Computed values

Within PET-MAD, on structures that it relaxed and DFT didn't, the (001) surface of ZrPt2Cu (Pmmn) (remark: on (001), next to Pt and Zr) is found to have a H2 dissociation final-state energy EFS (adjacent fragments, ML potential energies and geometries) of -0.74 eV.
Within PET-MAD, on structures that it relaxed and DFT didn't, the (10-10) surface plane of GaV2N (P63/mmc) (remark: on (10−10), next to Ga and V) is found to have a H2 dissociation final-state energy EFS (adjacent fragments, ML potential energies and geometries) of -0.27 eV.
Within PET-MAD, on structures that it relaxed and DFT didn't, the (130) surface plane of ZnIrZr (Cmcm) (remark: on (130), next to Ir, Zn and Zr) is found to have a H2 dissociation final-state energy EFS (adjacent fragments, ML potential energies and geometries) of -0.97 eV.
Within PET-MAD, on structures that it relaxed and DFT didn't, the (110) surface plane of Al2CuRh (Fm-3m) (remark: on (110), next to Cu and Rh) is found to have a H2 dissociation final-state energy EFS (adjacent fragments, ML potential energies and geometries) of -0.22 eV.
Within PET-MAD, on structures that it relaxed and DFT didn't, the (001) surface plane of Al2Ir2Nd (P4/nmm) (remark: on the first side of (001), next to Ir) is found to have a H2 dissociation final-state energy EFS (adjacent fragments, ML potential energies and geometries) of -1.30 eV.